crystal & symmetry & functional & result \\
\hline
In2Al5As6Sb & Cm & DFT-HSE06 & computed largest spacing between adjacent energy levels near the Fermi level 1.692 eV; computed ε(lowest unoccupied) − ε(highest occupied) 1.692 eV \\
SnGe2SSe2 & P3m1 & DFT-PBEsol & computed largest spacing between adjacent energy levels near the Fermi level 0.208 eV \\